Crystal, Space group, Case, Theory, Result
Al₂In₂As₃Sb, "R3m, No. 160", under uniaxial strain of +2% in the [1-100] direction, r2SCAN, lowest ω_opt(Γ) (< 0 if imaginary) 31.61 cm^-1
Al₂PAs, "R3m, No. 160", "(0001)-plane biaxial strain: +2.25%, cell clamped out of plane", SCAN, strain-induced change in total energy 13.51 meV/atom; avg. in-plane stress (+ = tension) 4.268 GPa
Sn₂PbBaF₈, "Imm2, No. 44", -, DD-r2SCANH, calculated bandgap energy 6.03 eV
CuZrMg, "P4/nmm, No. 129", -, LDA, V/N 17.7 A^3/atom